First-principles data

| Compound | Space group | Theory | Result |
|---|---|---|---|
| Ca2SSe | No. 187 | PBEsol+D3(BJ) | formation energy -2.03 eV per atom |
| Ga2TeS | No. 166 | revTPSS | density of states within about 0.2 eV of the Fermi level 0.436 states/eV per atom; mean Fermi velocity 8.231 10⁵ m/s |